First-principles data

- fluorinated monoclinic HfO2(-111) with a surface F density of 18.3 × 10¹⁴ cm⁻², surface F atom (bonded to 2 Hf; 0.3 Å below the adsorbate-free surface's top heavy atom; one of 2 alike) beside intact adsorbed AlCl3, θ = 0.76 nm⁻²: r²SCAN+rVV10 (remark: the surface is metastable, as it has a lower form; a bond of the surface opens) min. F-Hf bond distance 2.02 angstrom, F-Hf bond length (max) 2.32 angstrom